First-principles data

Calculations on GeSiW (Amm2) with PBE yield a formation enthalpy of -0.11 eV per atom.
Calculations on HfSnS2Se2 (Pm) with rev-vdW-DF2 yield a bulk modulus B0 of 32 GPa.
Calculations on an ultrathin sheet of CuO₂Sn (P4mm) (thickness of 3 layers) with PBE+D3(BJ) yield an electron work function of 5.12 eV.
With PBE, we obtain for the (110) face of B1 PbS (d_slab = 6.3 Å) an electron work function of 4.20 eV. In experiments on PbS (Fm-3m), the work function is 4.8 eV.
Calculations on the (112̄0) face of Al₃CoCu (P3m1) (d_slab = 8.1 Å) with WC (remark: doubtful: it includes the strain energy of another functional's geometry) yield a specific surface energy of 1.76 J m⁻².
Calculations on I substituting for Se (site 2 of 2) in Al4TeSe2S (P3m1) (1 in 8) with r²SCAN+D3(BJ) (remark: doubtful) yield a total magnetization of the cell of 1 Bohr magnetons.
Calculations on Zn substituting for Al in Sc2AlN3 (P4/nmm) (1 in 8) with PBE (remark: doubtful) yield a total magnetization of the cell of 0.492 Bohr magnetons and a maximum atom-resolved spin moment of 0.080 Bohr magnetons.
With PBE, we obtain for AuPdSn₂ (P3̄m1) a lattice constant a of 4.230 angstrom, a cell parameter along the c axis of 5.676 angstrom, a D_calc of 10.21 g/cm^3, a mean nearest-neighbor separation of 2.795 angstrom and a minimum distance between any two atoms of 2.781 angstrom.
With r²SCAN+SOC, we obtain for the neutral Si self-interstitial in alpha-ThSi2-type LaSi₂ (I4₁/amd) (30-atom simulation cell) a DOS within ~0.4 eV of EF of 0.428 states/eV per atom.
With r²SCAN+D3(BJ), we obtain for an ultrathin sheet of ordered InSe₀.₇₅S₀.₂₅ (C2/m) (thickness of 2 layers) an energy of cleavage of 0.26 J m⁻².
With SevenNet-0 (machine-learned potential), we obtain for NiPdSi₂ (Pmn2₁) (remark: doubtful: it relaxed to a cell whose proportions differ from the given one's by over 8%) a bulk modulus B0 of 150 GPa.
With PBE, we obtain for a neutral N monovacancy (site 6 of 8) in ordered Si₂.₅Ge₀.₅N₄ (Pm) (28-atom simulation cell) (remark: doubtful) a total magnetization of the cell of 0.332 Bohr magnetons and a maximum atom-resolved spin moment of 0.051 Bohr magnetons.